Calculated properties

We ran r²SCAN+rVV10//rev-vdW-DF2 on the reaction Ru(dmpd)2(g) + 39 O3(g) → Ru(s) + 14 CO2(g) + 39 O2(g) + 11 H2O(g) (dmpd: 2,4-dimethylpentadienyl) (remark: this method missed its lab check, putting depositions too far uphill) and found that its electronic energy of reaction is -150.35 eV, its reaction free energy ΔG(T = 200 °C, p$_i$ = 1 bar for each gas) is -166.44 eV, its reaction free energy ΔG(T = 300 °C, p$_i$ = 1 bar for each gas) is -169.93 eV and its reaction free energy ΔG(T = 400 °C, p$_i$ = 1 bar for each gas) is -173.33 eV.

We ran r²SCAN+rVV10//rev-vdW-DF2 on the reaction Ir(MeCp)(cod)(g) + 37/2 H2(g) → Ir(s) + 14 CH4(g) (cod: 1,5-cyclooctadiene) (remark: this method missed its lab check, putting depositions too far uphill) and found that its electronic energy of reaction is -16.59 eV, its reaction free energy ΔG(T = 200 °C, p$_i$ = 1 bar for each gas) is -11.88 eV, its reaction free energy ΔG(T = 300 °C, p$_i$ = 1 bar for each gas) is -11.45 eV and its reaction free energy ΔG(T = 400 °C, p$_i$ = 1 bar for each gas) is -10.95 eV.